1. trigonal K3BrI2 (10-10) surface (space group P-3m1), 17.2 Å thin film: PBE electron affinity (EA) 1.47 eV
2. wurtzite AlP (space group P63mc), (10-10) surface, 16.7 Å film: r2SCAN electron affinity (EA) 3.75 eV
3. BiSi2TaO8 (space group I-4m2), (100) surface, 10.3 Å film: LDA electron affinity (EA) 4.68 eV
4. rock-salt ZnO (space group Fm-3m), (110) surface, 12.1 Å film: HSE06 electron affinity (EA) 4.55 eV; vs expt.: ZnO (P63mc): electron affinity 4.2 eV (approximate value)